Calculations on La migration by the vacancy mechanism in TaN (space group P-62m) (on Ta's site, paired with a vacancy of Ta) with PBEsol on r2SCAN geometries (remark: not checked against measurements; may not be converged with the cell's size; a structure wasn't relaxed in its final electronic state) yield an impurity–vacancy binding energy (positive if attractive) of 0.62 eV.
With rev-vdW-DF2, we obtain for the tetragonal MoSi2(110) surface (Mo/Si-terminated) containing one Sb-on-Si point defect at a depth of 2.3 Å (remark: this method missed its lab check on pure metals) a reaction energy of Sb-for-Si substitution by SbH3 gas, with 3/2 H2(g) and solid Si as by-products of 0.58 eV and a segregation energy E_seg with respect to the same type of site at a depth of 4.5 Å (negative if this site is favoured) of -0.02 eV.